DFT results

A15 Nb3Ge (space group Pm-3n) was studied in DFT-PBEsol, where its lattice constant a equals 5.099 Å. Measurements on Nb3Ge (Pm-3n) find a = 5.166 Å (β-W).
Within DFT-PBEsol, Hg substituting for Al in A15 Mo3Al (space group Pm-3n) (1 in 8) is found to have a lattice constant a of 4.941 Å, a mean distance from the doped site to its 12 nearest neighbours of 2.810 Å and a change in volume per atom of 1.099 %.
Co2 Fe5 Ni3 (space group P2/m, #10) was studied in DFT-PBEsol, where its lattice constant a equals 4.298 Å, its lattice constant b equals 2.472 Å, its lattice constant c equals 10.24 Å, its density equals 8.836 g/cm³, its mean distance to the nearest neighbour equals 2.472 Å and its β of the conventional cell equals 97.99 °.
Within DFT (r2SCAN), Sb2 V3 (space group R-3m, #166) is found to have a lattice constant a of 5.492 Å, a lattice constant c of 20.45 Å, a density of 7.395 g/cm³, a mean distance to the nearest neighbour of 2.654 Å and a mean distance from Sb to its 6 nearest neighbours of 2.753 Å. Measurements on it find a = 5.551, c = 20.35 Å (Fe3Sn2 type, X-ray diffraction) and a density of 7.27 g/cm³ (Fe3Sn2 type, X-ray density, X-ray diffraction).
orthorhombic dicobalt phosphide was studied in DFT-PBEsol, where its lattice constant a equals 5.411 Å, its lattice constant b equals 3.469 Å, its lattice constant c equals 6.532 Å, its density equals 8.064 g/cm³, its mean distance to the nearest neighbour equals 2.164 Å and its shortest distance between two atoms equals 2.127 Å. As measured, it has a = 5.67 Å (oP12, on the paper's own axes) and a density of 7.546 g/cm³ (x-ray).
Ag2 O4 Sn1 Zn1 (space group P-3m1, #164) was studied in DFT-PBEsol, where its lattice constant a equals 3.199 Å and its lattice constant c equals 12.55 Å.
A Cl dopant on a S site (next to 1 Cd, 2 Mg and 1 Zn) in ordered Mg0.25Cd0.5Zn0.25S (space group Pm, #6) (biaxial ε_∥ = -1.2% in (001) ∥ {10-10}_hex of the parent lattice, 6.25% Cl-doped) was studied in DFT-PBEsol, where its lattice constant a equals 6.464 Å, its lattice constant b equals 3.950 Å, its lattice constant c equals 7.193 Å, its mean distance from the doped site to its 4 nearest neighbours equals 2.737 Å and its change in volume per atom equals 2.099 %.
Within DFT (r2SCAN), 3C-gallium phosphide is found to have a lattice constant a of 5.449 Å. In experiments on it, a = 5.451 Å (zincblende, 300 K).
A Bi dopant on a S site in ordered W0.5Mo0.5Se1.5S0.5 (space group P3m1, #156) (doped with 25% bismuth) was studied in PBE+D3(BJ), where its lattice constant a equals 3.263 Å, its lattice constant c equals 12.88 Å, its mean distance from the doped site to its 3 nearest neighbours equals 2.841 Å and its change in volume per atom equals 3.453 %.
Within DFT-PBE, O6 Pb1 Sr1 Ti1 Zr1 (space group I-4, #82) is found to have a lattice constant a of 5.703 Å, a lattice constant c of 8.177 Å, a density of 6.616 g/cm³, a mean distance to the nearest neighbour of 2.129 Å and a shortest distance between two atoms of 1.983 Å.
Within rev-vdW-DF2, a Sb dopant on a S site in iron(II) sulfide (FeS) (space group P4/nmm, #129) (doped with 6.25% antimony) is found to have a lattice constant a of 3.576 Å, a lattice constant c of 5.116 Å, a mean distance from the doped site to its 4 nearest neighbours of 2.509 Å and a change in volume per atom of 3.113 %.
Within r2SCAN+D3(BJ), a P dopant on a Se site (next to 3 Ga) in ordered In0.25Ga0.75Te0.5Se0.5 (space group P3m1, #156) (1/8 substitution) is found to have a lattice constant a of 3.990 Å, a lattice constant c of 16.36 Å, a mean distance from the doped site to its 3 nearest neighbours of 2.374 Å and a change in volume per atom of -1.635 %.
Within DFT-PBE, C substituting for N in Mg4TiN4 (space group P-43m) (12.5% C) is found to have a lattice constant a of 4.879 Å, a mean distance from the doped site to its 5 nearest neighbours of 2.210 Å and a change in volume per atom of 2.124 %.
Hf1 N2 W1 (space group P-6, #174) was studied in DFT-PBEsol, where its lattice constant a equals 5.217 Å, its lattice constant c equals 5.808 Å, its density equals 14.21 g/cm³, its mean distance to the nearest neighbour equals 2.057 Å and its mean distance from Hf to its 6 nearest neighbours equals 2.192 Å.
Within DFT-PBEsol, tin dioxide (SnO2) (space group P3221, #154) is found to have a lattice constant a of 5.228 Å, a lattice constant c of 6.254 Å, a density of 5.072 g/cm³, a mean distance to the nearest neighbour of 1.956 Å and a shortest distance between two atoms of 1.956 Å. When SnO2 (P42/mnm) is measured, the density is 6.95 g/cm³ (298 K).
Within DFT-PBE, Ga substituting for Si (site 2 of 2) in MgZnSi2O6 (space group R3) (25% Ga) is found to have a lattice constant a of 4.877 Å, a lattice constant c of 13.89 Å, a mean distance from the doped site to its 6 nearest neighbours of 1.971 Å and a change in volume per atom of 3.660 %.
Within DFT-PBEsol, a Zn dopant on an Ag site in Ag1 Al6 (space group C2/m, #12) (1/4 substitution) is found to have a lattice constant a of 9.042 Å, a lattice constant b of 4.028 Å, a lattice constant c of 6.327 Å, a mean distance from the doped site to its 12 nearest neighbours of 2.832 Å and a change in volume per atom of -0.710 %.
Within DFT-PBE, a Sb dopant on a Si site (site 1 of 2) in C1 Ge3 Si2 (space group P3m1, #156) (1/8 substitution) is found to have a lattice constant a of 3.797 Å, a lattice constant c of 9.331 Å, a mean distance from the doped site to its 4 nearest neighbours of 2.571 Å and a change in volume per atom of 3.392 %.
Mn1 Se5 Zn4 (space group Cm, #8) was studied in DFT (r2SCAN), where its lattice constant a equals 6.987 Å, its lattice constant b equals 4.034 Å and its lattice constant c equals 16.70 Å.
Within DFT-PBE, a Si dopant on a Ge site in Ce1 Cu2 Ge2 (space group I4/mmm, #139) (1/10 substitution) is found to have a lattice constant a of 4.156 Å, a lattice constant c of 10.18 Å, a mean distance from the doped site to its 5 nearest neighbours of 2.388 Å and a change in volume per atom of -0.754 %.
Zr substituting for Nb in TaNbAs2 (space group Imm2) (11.1% Zr) was studied in DFT (r2SCAN), where its lattice constant a equals 3.449 Å, its lattice constant b equals 3.466 Å, its lattice constant c equals 11.80 Å, its mean distance from the doped site to its 6 nearest neighbours equals 2.669 Å and its change in volume per atom equals 0.810 %.
S6 Sn2 Zr1 (space group C2/m, #12) was studied in PBE+D3(BJ), where its lattice constant a equals 13.10 Å, its lattice constant b equals 3.649 Å, its lattice constant c equals 8.697 Å, its density equals 4.289 g/cm³, its mean distance to the nearest neighbour equals 2.562 Å and its β of the conventional cell equals 103.9 °.
ordered In0.5Ga0.5Se0.5Te0.5 (space group P3m1, #156) was studied in PBE+D3(BJ), where its lattice constant a equals 4.056 Å and its lattice constant c equals 16.68 Å.
Within DFT (r2SCAN), Ba1 Hf2 O6 Pb1 (space group P4/mmm, #123) is found to have a lattice constant a of 5.875 Å, a lattice constant c of 4.156 Å, a density of 9.233 g/cm³, a mean distance to the nearest neighbour of 2.249 Å and a mean distance from Hf to its 6 nearest neighbours of 2.077 Å.